Calculated properties

Within r2SCAN with a full core hole, an O atom (neighbours Ga at 1.89 Å (which has 5 O), Ga at 2.04 Å (5 O), Zn at 2.10 Å (4 O), In at 2.23 Å (6 O)) in a-InGaZnO4 (cooling rate 3 K/ps) (undefected host, quenched structure no. 3, broadening width 1 eV, energies corrected to reproduce the experimental peak in ZnO) (remark: not checked against measurements; a learned potential made the glass) is found to have a maximum cross-section σ_max of the 1st of 2 O K-edge absorption peaks of 1.29 Mb and an O K-edge absorption cross section at the 2nd of 2 peaks of 0.79 Mb.